DFT results

Within DD-PBE0 on HSE06 geometries, a vanadium substitutional on Ge in rutile GeO₂ [#136] (charge 0, spin 1/2, about D2h symmetry, nucleus: Ge with 6 O at 1.87 to 1.91 Å, 3.44 Å from the atom with the most spin, mean of 4 alike) is found to have a C_Q(⁷³Ge) of 17.6 MHz and an integrated spin magnetization in the atom's Voronoi volume of 0.000 electrons.
A nearest-neighbor Ge_Y–Hf_Y pair in C-type Y₂O₃ (charge -1, spin 1/2, on the Y site with 6 O at a mean 2.28 Å and the Y site with 6 O at a mean 2.28 Å, about C1 symmetry, nucleus: Ge with 2 O at 1.91 to 1.95 Å, part of the defect and with the most spin) was studied in DD-PBE0 on HSE06 geometries, where its C_Q(⁷³Ge) equals 47.8 MHz and its integrated spin magnetization in the atom's Voronoi volume equals 0.545 electrons.
A nearest-neighbor Ge_Zr–Ti_Zr pair in monoclinic ZrO₂ [#14] (charge +1, spin 1/2, about C1 symmetry, nucleus: Ge with 5 O at 1.86 to 1.97 Å, part of the defect, 2.82 Å from the atom with the most spin) was studied in DD-PBE0 on HSE06 geometries (remark: a lower, rearranged state exists), where its C_Q(⁷³Ge) equals -25.2 MHz and its integrated spin magnetization in the atom's Voronoi volume equals -0.005 electrons.